Simulation summary

HSE06 run on magnesium monoxide, complex of a substitutional Li impurity at the Mg site and a Mg monovacancy, charge -1, spin 1, about C2v symmetry, nucleus: O with 6 Mg at 2.09 to 2.15 Å, 2.89 Å from the atom with the most spin, mean of 2 alike finished: smallest-magnitude principal value of the ¹⁷O hyperfine tensor = 1.15 MHz, oxygen-17 hyperfine interaction tensor eigenvalue with the middle absolute value = 1.17 MHz, ¹⁷O principal hyperfine coupling constant (largest in magnitude) = -9.00 MHz, core-polarization contribution to the ¹⁷O isotropic hyperfine coupling constant = 2.73 MHz
HSE06 ΔSCF on r2SCAN+rVV10 geometries run on AlN(0001) with 0.75 F per top-layer Al atom, C atom (bonded to 2 C and N) of intact adsorbed aniline, coverage 1.00 per nm² (remark: not checked against measurements; the slab has an unscreened polarization field; a bond of the surface opens) finished: shift in carbon 1s binding energy from that of carbon bonded to nitrogen and 2 carbon atoms in aniline vapour = 1.50 eV
r2SCAN ΔSCF run on low-density a-InGaZnO4 model with ρ = 5.24 g·cm⁻³, nearest metal to an H on metal at an O vacancy holding one H (charge -1; with two electrons trapped on metals) (remark: not checked against measurements; a learned potential made the glass; without the cell's charged background, about 0.2 eV higher per unit of positive charge; some sites may ionize in a larger cell; most sites are probably less stable than at charge +1) finished: mean Zn 2p core-level binding-energy shift over 12 Zn sites (relative to the Zn mean in the defect-free film) = -0.05 eV, Zn 2p binding energy minus its mean value in the defect-free film (minimum over 12 Zn sites) = -0.53 eV, Zn 2p core-level binding energy shift relative to the Zn average in the defect-free film (maximum over 12 sites where the atom is Zn) = 0.57 eV, Zn 2p XPS binding energy shift from the zinc average of the defect-free film, mean of the 3 sites coordinated to 2 O and 1 H = 0.13 eV, Zn 2p XPS binding energy shift from the zinc average of the defect-free film, mean of the 9 sites coordinated to 3 O and 1 H = -0.11 eV
r2SCAN+rVV10//rev-vdW-DF2 run on Hacac adsorbed on Ni/Si-terminated NiSi(010) (axes b < a < c), Hacac: acetylacetone (enol) (remark: the same calculation in rev-vdW-DF2 missed its lab check on binding energies) finished: harmonic free energy of adsorption at 10 Pa and 200 °C = -1.25 eV, harmonic free energy of adsorption at 10 Pa and 300 °C = -0.92 eV, harmonic free energy of adsorption at 10 Pa and 400 °C = -0.61 eV
r2SCAN molecular dynamics run on initially bare monoclinic HfO2(-111), after adding 5.3 HF per nm², one impact of a neutral 25 eV Ar atom, incident along the normal, on a line that passes 1.68 Å from H 0.8 Å below the top and 1.51 Å from O 1.7 Å below the top, slab at 0 K, depths below the host's highest atom, negative above it (remark: one trajectory, not a mean) finished: projectile depth d(t = 40.2 fs) = 0.77 Å, projectile depth d(t = 49.2 fs) = 0.21 Å, projectile depth d(t = 58.2 fs) = -0.36 Å, projectile depth d(t = 67.2 fs) = -0.95 Å, projectile depth d(t = 85.2 fs) = -2.13 Å, projectile depth d(t = 94.2 fs) = -2.72 Å
RPBE run on fluorine at the Σ5 (210)[001] symmetric tilt grain boundary in bcc tungsten, one solute atom per 0.90 nm² (remark: only its sign in r2SCAN was checked against measurements) finished: solute-induced change in the work of separation per solute atom in the Rice-Wang model, lowest-energy site on either fracture surface (negative = embrittling) = -4.05 eV
HSE06 on r2SCAN geometries run on CdTe (F-43m) with Na on 6.25% of the Cd sites (9.0×10²⁰ cm⁻³), periodic array of neutral dopants, at the undoped r2SCAN+rVV10 lattice, no spin-orbit coupling (remark: not checked against measurements) finished: free-hole-to-acceptor ratio p/N_A = 1, theoretical E_C − E_V of the undoped host = 1.541 eV
r2SCAN+rVV10 run on clean GaN(0001) with a 2×2 Ga-adatom reconstruction, reaction B(C2H5)3(g) → B(C2H5)2* + C2H5* (dissociative adsorption; B(C2H5)2 goes to the Ga adatom and C2H5 to the Ga rest atom) at an adatom and the nearest rest atom (bare Ga and bare Ga), 1.05 nm² cell (remark: this method missed its lab check on barriers) finished: activation energy from the adsorbed state = 0.71 eV, transition-state energy relative to the separated reactants = -0.21 eV, reverse barrier = 0.47 eV, energetic span δE, max(E_j − E_i) with state j after state i = 0.71 eV
r2SCAN on HSE06 geometries run on monoclinic zirconium(IV) oxide, complex of a substitutional Ge impurity at the Zr site and a substitutional Nb impurity at the Zr site, charge -2, spin 1/2, about C1 symmetry, nucleus: O with 1 Nb at 2.02 Å and 2 Zr at 2.11 to 2.16 Å, 2.02 Å from the atom with the most spin (remark: in a test radical the isotropic part was over 25% off the all-electron value) finished: a_iso(¹⁷O) = -0.30 MHz, ¹⁷O anisotropic hfi parameter (A∥ − a)/2 = -3.59 MHz
HSE06 ΔSCF on r2SCAN geometries run on 2H-WSe2 (P63/mmc), Cl on Se's site next to Mo on W's site, 2H polytype, at the measured lattice, charge +1, atom: Se with 2 W at 2.52 Å, 1 Mo at 2.53 Å and 1 Cl at 3.24 Å, 2.5 Å from the defect (remark: such values missed their lab check, which had only other elements) finished: Se 3d core-level shift relative to the perfect crystal = 0.41 eV
r2SCAN + T-matrix and Boltzmann transport run on corundum (aluminum(III) oxide), interstitial Co, charge +1, 2 unpaired electrons, no free-carrier scattering, averaged over directions (remark: this method missed its lab check on dopants that give free carriers; the defect's scattering is probably a little low; leaves out scattering by the defect's spin or reorientation) finished: 300 K lattice thermal conductivity at a defect density of 1E17 cm-3 = 39.5 W/m-K, lattice thermal conductivity at room temperature for a defect concentration of 1 × 10¹⁸ cm⁻³ = 39.4 W/m-K, k_L (300 K, defect conc. 1e19 cm⁻³) = 38.0 W/m-K, lattice thermal conductivity (LTC) with 1 × 10^20 defects/cm^3 at room temperature = 30.1 W/m-K, 300 K lattice thermal conductivity at a defect density of 1E21 cm-3 = 15.6 W/m-K
r2SCAN+rVV10//rev-vdW-DF2 run on CHCHCH/Mo5Si3(110) (Si-terminated) (remark: the same calculation in rev-vdW-DF2 missed its lab check) finished: formation energy relative to CH4(g) and H2(g) = 3.23 eV
r²SCAN run on a-InGaZnO (In:Ga:Zn = 1:3:6), Ga atom (bonded to 4 O; 2.93 Å from the defect) at interstitial H (charge -1; as H on metal; nearest metals Ga at 1.6 Å, Ga at 2.0 Å, Ga at 2.9 Å, In at 3.0 Å and Zn at 3.3 Å) (remark: not checked against measurements; a learned potential made the glass; usually not the lowest form at this charge; without the cell's charged background, about 0.2 eV higher per unit of positive charge; with the core hole its sign may differ) finished: initial-state chemical shift of the Ga 1s binding energy from its mean in the defect-free film = 0.09 eV, ΔE_B(Ga 1s, initial state) with respect to the same site in the defect-free cell = -0.02 eV
HSE06 ΔSCF on r2SCAN geometries run on hafnium zirconate (Pc), complex of a substitutional C impurity at the O site and a substitutional Ta impurity at the Hf site, polar orthorhombic phase, Hf and Zr in alternate (001) planes, charge +3, on the O site with 2 Hf at 2.04 to 2.13 Å and 1 Zr at 2.17 Å, atom: O with 1 C at 1.51 Å, 1 Ta at 2.05 Å, 1 Zr at 2.35 Å and 1 Hf at 2.65 Å, 1.5 Å from the defect (remark: such values missed their lab check) finished: O 1s BE shift referenced to the same crystallographic site in the pristine host = 2.28 eV, O 1s core-level shift with respect to the site-averaged pristine bulk value = 2.03 eV
CCSD(T)//ωB97X-D3(BJ) run on the gas-phase dissociation PdCp(NH2) → Pd(NH2) + Cp (remark: not checked against measurements; some of this molecule's thresholds have a large triples correction) finished: bond dissociation energy at 0 K = 2.61 eV
HSE06 run on C (Fd-3m), Na on C's site, charge -2, spin 1/2, about C3v symmetry, nucleus: C with 4 C at 1.54 to 1.56 Å, 3.83 Å from the atom with the most spin, mean of 3 alike finished: principal ¹³C hyperfine coupling constant of smallest magnitude = 5.83 MHz, ¹³C hyperfine principal value A_2 (intermediate in magnitude) = 5.84 MHz, principal ¹³C hyperfine coupling constant of largest magnitude = 7.47 MHz, core-polarization correction to the ¹³C Fermi-contact hyperfine coupling = -0.14 MHz